First-principles data

| formula | system | method | remark | Pt 4f7/2 core-level binding energy relative to EF (calibrated against one experimental peak) [eV] | Pt 4f7/2 binding energy shift relative to the substrate peak [eV] |
|---|---|---|---|---|---|
| pristine platinum (111) substrate | surface Pt atom (bonded to 9 Pt, and to C of the adsorbate; 0.2 Å above the adsorbate-free surface's top heavy atom) beside reacted SiMe3(NHSiMe3) (split into C5H16NSi2 (on Pt) and CH3 (on Pt)), coverage 0.94 per nm² | RPBE ΔSCF on r2SCAN+rVV10 geometries | its lab check passed, but had no case like this; other products may be lower | 71.42 | 0.36 |